one Pt atom on free-standing monolayer 1T-HfSe2 with one Se vacancy in the upper face
functional: r2SCAN+rVV10
remark: this method missed its lab check
energy of the penetration transition state referenced to the adatom on the pristine sheet: -0.87 eV

one F atom on free-standing graphene with a six-atom hole (one ring) whose 6 rim atoms each carry one H
functional: RPBE-D3(0) on r2SCAN+rVV10 geometries
remark: barely checked against measurements
energy of the most stable site referenced to the pristine-sheet adatom: -1.17 eV

lone Se atom on free-standing monolayer h-BN with a four-atom defect hole consisting of one N site and its three neighbouring sites
functional: r2SCAN+rVV10
remark: barely checked against measurements; bonds of the sheet break open
energy of the most stable site referenced to the pristine-sheet adatom: -5.60 eV

freestanding single-vacancy graphene (one C removed) with one Si atom on it
functional: rev-vdW-DF2 on r2SCAN+rVV10 geometries
remark: barely checked against measurements
energy of the most stable site referenced to the pristine-sheet adatom: -7.79 eV